When a (100) slab of AgCuAl<sub>2</sub> in Imm2, #44 (5.8 Å thin film) is calculated with PW91, the surface energy is 1.01 J/m2.

We ran LDA on an ultrathin sheet of rhombohedral tungsten disulphide (layer count 5) (remark: doubtful) and found that its electron affinity is 4.18 eV.

When In<sub>4</sub>GaSb<sub>5</sub> in R3m, #160 is calculated with PBEsol (remark: doubtful), the density of states within about 0.4 eV of the Fermi level is 0.039 states/eV per atom.

We ran HSE06@PBE on neutral antisite selenium on the tellurium sublattice (site 6 of 7) in W<sub>4</sub>SeTe<sub>7</sub> in P3m1, #156 (cell size N<sub>atoms</sub> = 36) and found that its calculated widest gap near the Fermi level is 0.950 eV and its calculated gap between filled and empty levels is 0.950 eV.